Cu2RhO2F [P-1] | r²SCAN+U (remark: the magnetic order is undecided) | net spin moment 0.0 μB/atom